Computed values

compound & case & method & remark & initial-state In 1s binding-energy shift (relative to its element's mean in the defect-free film) [eV] & initial-state In 1s binding-energy shift (relative to the same atom without the defect) [eV] \\
\hline
amorphous InGaZnO$_4$ (a-InGaZnO$_4$) & In atom (bonded to 5 O; 3.53 Å from the defect) at interstitial H (charge +1; as a hydroxyl; nearest metals Zn at 2.2 Å, Zn at 2.4 Å, In at 2.5 Å, Ga at 2.7 Å and Ga at 2.8 Å) & r2SCAN meta-GGA & not checked against measurements; a learned potential made the glass; without the cell's charged background, about 0.2 eV higher per unit of positive charge; with the core hole its sign may differ & 0.64 & 0.17 \\